{"formula": "amorphous InGaZnO4", "case": "In atom (bonded to 5 O and 1 H; to 6 O without the defect; 2.06 Å from the defect) (the higher in coupling of 2 such) at an O vacancy holding two H (charge 0; as two H on metals; the missing O was bonded to 3 In and 1 Ga; nearest metals Ga at 1.7 Å, In at 2.1 Å, In at 2.3 Å, In at 2.6 Å and Zn at 3.4 Å)", "xc": "HSE06 on r2SCAN geometries", "remark": "such values missed their lab check, which had only other elements; a learned potential made the glass; the sign means little, as η is near 1", "¹¹⁵In quadrupolar coupling constant C_Q [MHz]": 115}